Calculated properties

Calculations on TbRhBi [P63mc] (compare: structure) with GGA-PBEsol (remark: 4f levels left out) yield a PBEsol equilibrium volume of 22.25 Å³ per atom and a PBEsol formation enthalpy ΔH_f at 0 K of -0.723 eV atom⁻¹. Calculations on FeOCl·H2O [P21, monoclinic] with r2SCAN+rVV10 yield a net spin moment of 0.00 μB/atom. With the learned potential PET-MAD, at its own relaxed structure and not DFT's, we obtain for Re4SiP3 [R3, rhombohedral] a MLFF-relaxed volume of 14.14 Å³ per atom, an energy of formation from structural optimisation using only a machine-learning force field of -0.295 eV atom⁻¹ and a ML-predicted energy above hull at the ML-relaxed geometry of 86 meV atom⁻¹. Calculations on Ac6RuI10 [P-1, triclinic] with r2SCAN+rVV10 yield a net spin moment of 0.00 μB/atom. Calculations on LiMnF3 [R32, rhombohedral] with r²SCAN yield a net spin moment of 0.00 μB/atom. Calculations on Ag3BiS3 [P2/c] with r2SCAN+rVV10 yield a net spin moment of 0.00 μB/atom. Calculations on LiCaAl(OH)6 [P1, triclinic] with r2SCAN+rVV10 yield a ΔE_f of -1.90 eV atom⁻¹. With r2SCAN+D4, we obtain for PCl4 [P-421m, tetragonal] a volumetric mass density of 2.07 g/cm^3. With r2SCAN+rVV10, we obtain for RbPaSe3 [Pnma, orthorhombic] a ΔE_f of -1.57 eV atom⁻¹. Calculations on MoB2O6 [Pmn21, orthorhombic] with r²SCAN yield a volumetric mass density of 3.21 g/cm^3, an E_compound − E_competing phases of 42 meV atom⁻¹ and a cohesive energy per atom of 6.19 eV atom⁻¹. With r2SCAN+rVV10, we obtain for Tl4CaBr6 [P4/mnc] an atomic volume of 31.8 Å³ per atom. With r²SCAN, we obtain for DyLuS3 [R3, rhombohedral] (remark: 4f moments left out) a net spin moment of 0.00 μB/atom.